ωB97M-V/SMD//B3LYP-D4 with no outer waters gives the aqueous species Ru(C3H4N2)2(H2O)4³⁺ (octahedral, doublet, ligand bound by 2 ring N, protonated at ring N ×2; ligand, in any protonation state: imidazole) a HOMO energy of -9.649 eV, a lowest unoccupied molecular orbital (LUMO) energy (state may be diffuse) of -1.831 eV, a solvation energy from a continuum solvent model of -1658.2 kJ mol⁻¹ and a dipole moment relative to the centre of mass of 8.58 D.